Calculated properties

[r²SCAN+rVV10] AlN(0001) with 0.75 ML OH and 0.25 ML H2O together capping every top Al atom, Hf atom (in Cl3Hf; bonded to 3 Cl, and to 3 O of the surface) of reacted HfCl4 (split into Cl3Hf (on O) and Cl (with no bond to the surface)), θ = 1.00 nm⁻² (remark: the slab has an unscreened polarization field; the surface is metastable, as it has a lower form; other products may be lower): shortest Hf-Cl bond distance = 2.38 Å, maximum bond distance r_max(Hf–Cl) = 2.40 Å, length of the shortest bond from hafnium to surface oxygen = 2.16 Å, maximum Hf–O bond distance to the substrate = 2.18 Å, height above the topmost non-hydrogen atom of the adsorbate-free surface = 1.4 Å